Computed values

formula  symmetry  case  functional  result  lab value
Ag2GeSeTe2  Cmc21  -  PET-MAD-S 1.6 (machine-learned potential)  shear modulus (VRH average) 10.06 GPa; E_Hill 27.99 GPa; νH 0.392; polycrystalline longitudinal elastic wave velocity vl 3.107 km s⁻¹; isotropic aggregate VS 1.311 km s⁻¹; θD^el 142.9 K  -
HgZnC4N4S4  I-4  -  r2SCAN meta-GGA  static relative permittivity 5  -
Cd3Se2Te2Zn  Amm2  -  r2SCAN meta-GGA  harmonic mean of the directional hole effective masses 0.218 m₀  -
cubic diamond (carbon)  -  -1.2% strain applied along the [111] axis  DFT (PBEsol)  lowest optical phonon frequency at Γ (imaginary shown as negative) 1309 cm-1; average ε∞ 5.782; orientationally averaged refractive index in the long-wavelength limit 2.405; birefringence n∥ − n⊥ relative to the optic axis -0.027  unstrained C (diamond, Fd-3m): electronic permittivity 5.7, refractive index 2.41 (at 600 nm); unstrained C (graphite, P63/mmc): size of the birefringence 0.5 (single crystal)